Ga₃Ni₂ (011̄1) (P3̄m1, No. 164), nonmagnetic calculation; DFT-r2SCAN; work function: 4.49 eV
Bi₈La₁₀O₂₇ (P1, No. 1); DFT-HSE06; energy of formation: -2.50 eV/atom
Cd(IO3)F (P212121); DFT-HSE06; calculated band gap: 5.43 eV
V₈N (P4₂/mnm, No. 136); r2SCAN+rVV10; shear modulus: 69 GPa; Young's modulus: 188 GPa
DyRh3B (Pm-3m); DFT-PBEsol; bulk modulus: 205 GPa
NiZr₂Ge (P2₁/m, No. 11); DFT-r2SCAN; energy of formation: -0.70 eV/atom
Cu₂CaO₄ (110) (I4₁/a, No. 88); the study of adsorption in HSE06 (starting from r2SCAN's structures); adsorption energy of NH3 by HSE06: -1.24 eV
ScLuO₂ (R3̄m, No. 166); r2SCAN+rVV10; density: 6.65 g/cm³; energy above competing phases: 85 meV/atom; cohesive energy: 6.81 eV/atom; states at Fermi level: 0.17 per eV per atom
SnGe₄Te₄Se (R3m, No. 160); r2SCAN+rVV10; net moment: 0.00 μB/atom
Ni₂Ca₃Ge₃ (Cmcm, No. 63); DFT-PBEsol; shear modulus: 35 GPa; Young's modulus: 88 GPa
stannite-type CdCu₂GeTe₄, Alᵢ; the study of a defect (r2SCAN+rVV10, against HSE06's band edges); defect's formation energy in mid-gap, under the growth that favours it: 2.83 eV; interstitial's formation energy in mid-gap, from its element: 1.62 eV
Sr2Au3As (Fmmm); DFT-r2SCAN; volume: 25.2 Å³/atom
Bi₃SeCl₇ (P3m1, No. 156); vdW-DF-cx; volume: 31.3 Å³/atom
hafnon (HfSiO₄); DFT-HSE06; calculated band gap: 7.31 eV; vs lab value: HfSiO4 (amorphous): band gap 6.0 eV
Sr4Al6O12Se (I-43m); DFT-r2SCAN; electronic permittivity: 2.76; lowest optical vibration at Γ: 50 cm⁻¹; highest vibration at Γ, with the longitudinal shift: 937 cm⁻¹
M-TaYO₄; DFT-r2SCAN; net moment: 0.00 μB/atom